Compound & Space group & Case & Functional & Remark & Result \\
\hline
MgCd2ZnS4 & Pm, #6 & - & DFT-r2SCAN & - & calculated bandgap 2.29 eV \\
Fe8SbAs2P & Imm2, #44 & - & DFT-HSE06 & doubtful: the cell isn't fully relaxed & calculated bandgap 0.00 eV \\
BeZn2S3 & Imm2, #44 & - & DD-PBE0 & - & calculated direct gap E_g,dir 4.360 eV \\
TiCo4Al3 & I4/mmm, #139 & - & DFT-PBEsol & - & transverse wave speed c_T in a polycrystalline solid 3.592 km/s; Θ_D (elastic) 528.4 K \\
Cs4Cd2SeS3 & Cm, #8 & - & DFT-HSE06 & - & avg. distance from S to its 2 NNs 2.585 Å; avg. distance from Se to its 2 NNs 2.702 Å \\
B2CSe & I-42d, #122 & - & PET-OMAD-S (machine-learned potential) & without LO-TO splitting & highest phonon wavenumber at q = 0 (without LO–TO splitting) 954 cm-1 \\
beta1-Cu3Al & - & -0.75% axial strain in the [111] direction & BLYP & - & density of electronic states g(E) within roughly 0.2 eV on either side of the Fermi level 0.270 states/eV per atom; average electron speed at the Fermi level 12.03 10⁵ m/s; strain energy 0.432 meV/atom; uniaxial tensile stress (negative in compression) -1.576 GPa \\
TaW4Ru & P-3m1, #164 & - & HISS & - & V/N 15.6 A^3/atom \\
Dy4Pt4BiSb3 & P-43m, #215 & - & DFT-r2SCAN & doubtful & density of electronic states g(E) within roughly 0.4 eV on either side of the Fermi level 1.276 states/eV per atom \\
Sr2PdPtAs2 & Pc & - & DFT-PBEsol & - & V/N 22.7 A^3/atom \\
In2SbBi & I-42d, #122 & - & DFT-r2SCAN & - & calculated density 6.314 g/cm^3; average nearest-neighbor distance 2.865 Å; lattice parameter along the a axis 6.657 Å; lattice constant c 13.30 Å; average distance from the In site to its 4 nearest neighbors 2.882 Å \\
BaMg2Cu2 & I4/mmm, #139 & - & SG4 & - & V/N 22.9 A^3/atom \\
Zr8Pt2AgAu & I4/mmm, #139 & (100) biaxial strain, ε_∥ = -2.4%, ε_⊥ = 0 & DFT-r2SCAN & - & average nearest-neighbor distance 2.873 Å; shortest center-to-vertex distance in the Au coordination polyhedron 2.922 Å; longest Au bond length in the first coordination shell 3.297 Å \\
Nb5Pt & Cmmm & - & DFT-r2SCAN & without LO-TO splitting & highest phonon wavenumber at q = 0 (without LO–TO splitting) 241 cm-1 \\
LaCuP & I41md, #109 & - & PET-MAD-S 1.6 (machine-learned potential) & - & polycrystalline shear modulus in the Voigt-Reuss-Hill approximation 47.49 GPa; polycrystalline Young's modulus (Hill) 121.0 GPa; C11 138.3 GPa; C12 66.20 GPa; C13 57.52 GPa; C33 163.6 GPa \\
LaBiScAlO6 & R3, #146 & - & DFT-HSE06 & - & calculated direct gap E_g,dir 4.083 eV; hole effective mass (harmonic mean over directions) 1.973 m0 \\
Al2BAs3 & I-4m2, #119 & - & DFT-r2SCAN & - & calculated bandgap 1.14 eV \\
CdPbO3 & R-3 & - & DFT-HSE06 & - & electron band mass 0.16 m0 \\
YAl2 & P6/mmm, #191 & biaxial ε_∥ = -1%, (0001) plane & DFT-r2SCAN & - & perpendicular strain ε_⊥ along the (0001) normal 1.062 % \\
ordered Hf0.75Ti0.25Ir & Imm2, #44 & biaxial ε_∥ = -1%, (100) plane & mBEEF & - & density of electronic states g(E) within roughly 0.2 eV on either side of the Fermi level 0.615 states/eV per atom; strain energy 4.708 meV/atom; ⟨σ_∥⟩ (tension positive) -4.502 GPa \\
Pb3Zn2S2Te3 & Cm, #8 & - & DFT-r2SCAN & - & bulk modulus B_0 23 GPa \\
LaPd2Ga & P63/mmc, #194 & - & PBEsol+DMFT & - & maximum dynamically screened moment of a d shell in the paramagnetic state 0.005 Bohr magnetons; max. instantaneous d moment 0.737 Bohr magnetons; mass enhancement m*/m 1.009 \\
InGa2Al2P5 & Imm2 & - & DFT-PBEsol & - & hole effective mass (harmonic mean over directions) 0.281 m0; polycrystalline shear modulus in the Voigt-Reuss-Hill approximation 44.65 GPa; polycrystalline Young's modulus (Hill) 113.3 GPa; ν_VRH 0.269; theoretical Vickers hardness (H_v, empirical model) 6.742 GPa \\
Ba2Lu2O5 & P4/mmm, #123 & - & DFT-PBEsol & - & C13 62.89 GPa; C33 131.6 GPa; C44 40.04 GPa; ν_VRH 0.387 \\